Computed values

| Formula | Functional | Closest O(ads)–Al(surf) contact [Å] | Closest C(ads)–Al(surf) contact [Å] | d(O–C) in the adsorbate [Å] |
|---|---|---|---|---|
| CO2* on Al/Cu-terminated η2-CuAl(001), Miller indices in the b < c < a setting | rev-vdW-DF2 | 1.87 | 2.07 | 1.30 |